First-principles data

Calculations on the reaction Ge-Se + CH3OH → Ge-OCH3 + H-Se of one molecule with one Ge-Se bond in glassy GeSe (at one 2.42 Å bond picked as typical, with the attacked Ge bonded to 3 Se and 1 Ge, and the leaving Se to 2 Ge at an angle of 93° to the bond, at the transition state) with r2SCAN+rVV10 (remark: a learned potential made the glass; leaves out any barrier to the bond's final parting; a higher saddle may lie on the way) yield an atoms-in-molecules (AIM) charge on the Ge undergoing attack of 0.89 e, a Bader effective charge of the departing Se atom of -0.36 e, a Bader effective charge of the O atom originating from the molecule of -1.20 e and a Bader charge of the transferred hydrogen of 0.21 e.

Calculations on the reaction [Ga(H2O)6]³⁺ + C6H6NO6³⁻ = [Ga(C6H6NO6)(H2O)2] + 4 H2O in water (ligand, in any protonation state: nitrilotriacetate) with ωB97M-V/SMD//B3LYP-D4 with no outer waters (remark: this method missed its lab check; the method's mean absolute error on like measurements is 9.3 log units) yield a log10 of the stability constant at 25 °C of 49.1 and a Δ_rG⦵(25 °C) of -280.4 kJ/mol.